First-principles data

Calculations on La3Zn2In3 in Immm with DFT-r2SCAN yield an energy of formation of -0.54 eV/atom. In experiments on Ni3Al (L1_2, Pm-3m), the formation enthalpy is -0.397 eV/atom. With DFT-r2SCAN, we obtain for orthorhombic trinickel aluminide (Ni3Al) in Pmmn, No. 59 an energy of formation of -0.38 eV/atom. With DFT-r2SCAN, we obtain for monoclinic Bi4V2O11 in C2, No. 5 an energy of formation of -1.85 eV/atom. Calculations on triclinic SbS8Cl3 in P-1, No. 2 with r2SCAN+rVV10 yield an energy of formation of -0.37 eV/atom. Calculations on orthorhombic FeCo5Pt12 in Cmmm, No. 65 with DFT-r2SCAN yield an energy of formation of -0.19 eV/atom. Calculations on trigonal TiRu3Be8 in P3m1, No. 156 with DFT-r2SCAN yield an energy of formation of -0.46 eV/atom. With DFT-r2SCAN, we obtain for monoclinic Ba2In3Ga in Cm, No. 8 an energy of formation of -0.61 eV/atom. Calculations on cubic HfTiMoCu in F-43m, No. 216 with DFT-r2SCAN yield an energy of formation of -0.08 eV/atom. With r2SCAN+rVV10, we obtain for C10H11ClN3O4P in P-1 an energy of formation of -0.33 eV/atom. Calculations on hexagonal Y3Mg3Rh2Au in P-62m, No. 189 with DFT-r2SCAN yield an energy of formation of -0.67 eV/atom. With DFT-r2SCAN, we obtain for rhombohedral Ag6Ga in R-3, No. 148 an energy of formation of 0.02 eV/atom. Calculations on monoclinic Ti4NbCo in C2/m, No. 12 with DFT-r2SCAN yield an energy of formation of -0.04 eV/atom. Calculations on BaPdAgAu in R3m with DFT-r2SCAN yield an energy of formation of -0.47 eV/atom. Calculations on monoclinic CaZrSi6O15·2H2O in C2/m, No. 12 with DFT-r2SCAN yield an energy of formation of -2.73 eV/atom. Calculations on rhombohedral Y8NTe4S3 in R-3m, No. 166 with DFT-r2SCAN yield an energy of formation of -1.82 eV/atom. With DFT-r2SCAN, we obtain for tetragonal Ta3Fe in P4/mmm, No. 123 an energy of formation of -0.01 eV/atom.